Computed values

[rev-vdW-DF2] the reaction Co(CO)2(NO)* → Co(CO)(NO)* + CO* on Co/Si-terminated CoSi2(110) (remark: this method puts whole depositions too far uphill): ΔrE for separately adsorbed species = -0.45 eV
[harmonic transition-state theory on rev-vdW-DF2] dissociation of adsorbed AlH(CH3)2 into adsorbed AlH(CH3) and CH3 on Al-terminated Al3Ta(110) with 17.9 preadsorbed Ta atoms per nm², slab area 1.4 × 10⁻¹⁴ cm² per cell (remark: this method missed its lab check on clean surfaces' barriers; it may split as it lands; the barrier may be too high, as the path starts above the reactants' lowest state; further bonds break past the saddle): log10 of the rate constant of the forward reaction in s⁻¹ at 200 °C = 9.7, log10 of the rate constant of the forward reaction in s⁻¹ at 300 °C = 10.3, log10 of the rate constant of the forward reaction in s⁻¹ at 400 °C = 10.7
[optB88-vdW//rev-vdW-DF2] elementary step CH3NCH* + * → CH2NCH* + H* on Pt(111) (remark: not checked against measurements): ΔrE for separately adsorbed species = 0.37 eV
[HSE06 on r²SCAN geometries] amorphous In-Ga-Zn oxide (In:Ga:Zn = 10:1:1), O atom (bonded to 4 In; to 3 In without the defect; 2.98 Å from the defect) at an O vacancy holding two H (charge +2; as one H on metal and a hydroxyl; the missing O was bonded to 2 In and 1 Ga; nearest metals Ga at 1.8 Å, In at 2.0 Å, In at 2.3 Å, In at 3.2 Å and In at 3.5 Å) (remark: such values missed their lab check; a learned potential made the glass): nuclear quadrupole coupling constant C_Q of ¹⁷O = -2.06 MHz
[PBEsol on rescaled r²SCAN geometries] Mo (Im-3m), Cu-P pair (Cu on Mo's site and P on Mo's site), 108-site supercell, 3.29 Å apart, on lattice sites 3.15 Å apart, sharing 4 host neighbours (remark: the same calculation in r2SCAN missed its lab check on indium's pairs in Cu and Ag): binding energy (positive for attraction) = 0.157 eV
[r²SCAN with HSE06 band edges] cubic ordered In0.25Al0.75As (P-43m), copper replacing indium, alloy with ordered site occupancies (remark: a charge may not be stable; this method missed its lab check): q_max (stable charge states) = 1 e
[PBE0-D3(BJ)/SMD//B3LYP-D4] aqueous cleavage of the Si-O bond of SiF-O at a bridgehead of the cage Si(OSiH2O)3SiH (a cluster model of SiO2) by F⁻, with 3 extra explicit water molecules and 1 M etchant, via an associative route (remark: this method missed its lab check; the change with temperature is unreliable): log₁₀(k_TST/s⁻¹) per bond (80 °C, [etchant] = 1 M) = 2.5
[r²SCAN on HSE06 geometries] h-BN, nitrogen-magnesium pair (N_B–Mg_B), at the measured lattice, charge 0, spin 1/2, about C1 symmetry, nucleus: N with 1 N at 1.31 Å, 1 B at 1.44 Å and 1 Mg at 1.94 Å, 1.31 Å from the atom with the most spin (remark: the sign means little, as η is near 1): quadrupolar coupling constant CQ for nitrogen-14 = 5.22 MHz
[TASK on r²SCAN geometries] ZnO (P63mc) with Y on 1.39% of the Zn sites (5.9×10²⁰ cm⁻³), periodic array of neutral dopants, at the undoped r2SCAN lattice, no spin-orbit coupling (remark: not checked against measurements): penetration of the Fermi level into the conduction band of the impurity-free host with as many electrons in a uniform positive background = 0.793 eV
[r²SCAN+rVV10] Si0.5Ge0.5(100)-(2×1):Cl (one Cl per dimer atom), etch step (*Ge)(*Si)GeCl2 → the surface without it + GeCl2(g) (GeCl2 leaving; once the site has reacted with 1 HCl), at the Ge that starts bonded to Cl at 2.17, Cl at 2.18, Si at 2.41 and Ge at 2.45 Å, whose 2.41 Å bond breaks, whose 2.45 Å bond breaks, 1.22 nm² cell (remark: includes the strain of a crowded layer; its k-points omit Γ, so the gap may be too wide; one random arrangement of the alloy): pre-reaction highest occupied energy level of the slab with respect to vacuum = -6.32 eV, slab conduction band minimum (CBM) including surface states, relative to vacuum, before reaction = -4.79 eV, slab HOMO energy vs. vacuum after reaction, with any gas-phase product removed = -6.31 eV, E_LUMO − E_vac of the slab (after the step, any gaseous product desorbed) = -5.62 eV
[r²SCAN on HSE06 geometries] monoclinic HfO2, oxygen-tungsten pair (O_i–W_Hf), defect charge +1, electron spin 1/2, point symmetry ~C1 (remark: this charge is never the stable one): total spin population on the Hf atoms = -0.04 electrons, total spin population on the O atoms = 1.04 electrons, total spin population on the W atoms = 0.00 electrons
[r2SCAN] SiO2 on Si0.75Ge0.25(001) strained to Si, Si dangling bond (backed by two Si and one Ge, a centre of the Pb family) near the interface, 0.9 Å into the Si0.75Ge0.25 from interface 1, total charge -1, reaction: Si-H → bare Si + H in a nearby bond (remark: one path at one site in one model; the bonds that change differ from those named; the products have a lower arrangement; the same calculation in HSE06 missed its lab check): energy of the final state relative to the neutral passivated site alone and an electron at the conduction edge of Si0.75Ge0.25 = 2.60 eV
[r2SCAN] beta-Ga2O3 (C2/m), N on O's site next to S on O's site, charge +3, at a 3-fold site of O, C1 symmetry, local vibrational mode: the only one, shared by the defect's N and S (remark: its lab check passed, but had no case like this): harmonic isotope shift for ³²S → ³⁴S at the S atom of the defect = -7.4 cm^-1, isotopic shift in harmonic frequency on replacing the defect's ¹⁴N with ¹⁵N = -20.4 cm^-1
[r2SCAN] amorphous InZnO_x (In/Zn = 1/1), In atom (bonded to 6 O; 3.65 Å from the defect) at an O vacancy holding two H (charge +2; as one H on metal and a hydroxyl; the missing O was bonded to 2 In and 2 Zn; nearest metals Zn at 1.9 Å, In at 2.1 Å, Zn at 2.6 Å, In at 3.0 Å and In at 3.6 Å) (remark: not checked against measurements; a learned potential made the glass; without the cell's charged background, about 0.2 eV higher per unit of positive charge; with the core hole its sign may differ): In 1s BE shift (initial state only) vs. mean In BE of the defect-free film = -0.16 eV, In 1s binding energy shift without final-state effects, relative to the same atom in the absence of the defect = -0.06 eV
[DD-r²SCAN] rutile TiO2 (P42/mnm), mercury replacing titanium, N↑ − N↓ equivalent to 1 μB at q = +1 and 0 μB at q = 0 (remark: one charge is never the lowest (negative U); depends on the cell's size; such values missed their lab check): emission FWHM at 0 K for electron capture in charge state +1 = 0.51 eV
[r2SCAN] cubic TaC (Fm-3m), magnesium replacing tantalum: Bader charge on Mg = 1.71 e, atomic magnetic moment of magnesium = 0 Bohr magnetons, defect relaxation volume = -0.2 Å^3, d_min(Mg-C) = 2.26 Å
[HSE06 ΔSCF on r²SCAN+rVV10 geometries] pristine α-Al2O3(0001), In atom (bonded to 3 Cl, and to 3 O of the surface) of intact adsorbed InCl3, adsorbed at a surface density of 0.73 × 10¹⁴ per cm² (remark: its lab check passed, but had no case like this; its calibration, in a metal, may not carry over): In 3d5/2 core ionization energy (relative to the vacuum level of the surface with no adsorbate, calibrated using one experimental peak) = 451.28 eV
[binary-encounter-Bethe (BEB) theory on G0W0 levels//ωB97X-D3(BJ)] gaseous CuCl(OH), name: chloro(hydroxo)copper (remark: not checked against measurements): Maxwellian EII rate coefficient at kT_e = 2 eV = 1.3e-16 m³/s, Maxwellian EII rate coefficient at kT_e = 3 eV = 1.3e-15 m³/s, Maxwellian EII rate coefficient at kT_e = 5 eV = 9.1e-15 m³/s, Maxwellian EII rate coefficient at kT_e = 10 eV = 5e-14 m³/s
[PBEsol ΔSCF on r²SCAN+rVV10 geometries] hydroxylated α-cristobalite SiO2(101) (single silanols, 4.9 OH/nm²), O atom (in a molecule with no bond to the surface; bonded to C and Sb; accepting an H bond from O; one of 3 alike) of intact adsorbed Sb(OEt)3, adsorbed at a surface density of 0.61 × 10¹⁴ per cm² (remark: not checked against measurements; less sure, as electrons probably drifted into a level that the hole pulls down): core-level O 1s binding-energy shift (relative to O bonded to C and Sb in gaseous Sb(OEt)3) = 0.15 eV
[B2GP-PLYP-D3(BJ)//ωB97X-D3(BJ)] gaseous MnCp(C2H4)(CO)2, name: dicarbonyl(cyclopentadienyl)(ethylene)manganese (remark: not checked against measurements; spin-contaminated; an electronic state is unsure): anion VDE (anion is a weakly bound complex of fragments) = 1.71 eV
[rev-vdW-DF2] adsorbed I atom on the Si-terminated TaSi2(10-12) surface precovered with 15.7 F atoms/nm², slab area 1.53 × 10⁻¹⁴ cm² per cell (remark: the surface itself rearranges; the layer rearranges into a lower form than its reference; the layer has a lower arrangement that the search missed; the search may have missed a lower arrangement of the layer; may include a further rebuilding of the surface): total net Bader charge summed over the adsorbate atoms = -0.36 e, ΔWF on adsorption = -0.17 eV, largest harmonic frequency of the adsorbed species = 150 cm^-1
[r2SCAN] tetragonal CuAl2 (I4/mcm), C16-type, sheared along [1-11] on the (110) plane, remaining stresses relaxed to zero: bond length d of the most stretched Al–Al pair at a shear strain of 17.5% = 3.436 Å, bond length d of the most stretched Al–Al pair at a shear strain of 18.4% = 3.457 Å, bond length d of the most stretched Al–Al pair at a shear strain of 19.2% = 3.488 Å, bond length d of the most stretched Al–Al pair at a shear strain of 21% = 3.540 Å, bond length d of the most stretched Al–Al pair at a shear strain of 22.8% = 3.581 Å, bond length d of the most stretched Al–Al pair at a shear strain of 24.5% = 3.618 Å
[HSE06] Si dangling bond (backed by three Si) with added F near the interface of HfO2/SiO2 on Si(001) (model 2), 0.8 Å deep in Si, interface 1, top SiO2/Si(001) interface (remark: one site in one model; the site was built around H, so may be tight; a lower structure may be missing; not checked against measurements): E_bind of F (isolated-atom reference, positive = stable against loss of the atom), same charge 0 with and without the atom = 5.69 eV, dissociation energy to release a free F atom with the Fermi level at the VBM of Si (positive if bound) = 5.64 eV, energy gained on binding a free fluorine atom when the Fermi level lies at silicon mid-gap = 5.69 eV, F detachment energy to a free atom (electron chemical potential at the Si conduction band bottom, positive if bound) = 5.37 eV
[r²SCAN on HSE06 geometries] rutile GeO2 (P42/mnm), As on Ge's site next to N on O's site, charge +1, spin 1/2, about Cs symmetry, nucleus: O with 1 As at 1.85 Å and 2 Ge at 1.94 Å, 2.43 Å from the atom with the most spin (remark: in a test radical the isotropic part was over 25% off the all-electron value): a_iso(¹⁷O) = 5.15 MHz, electron–nuclear dipolar coupling constant T for ¹⁷O (A∥ = A_iso + 2T) = -1.88 MHz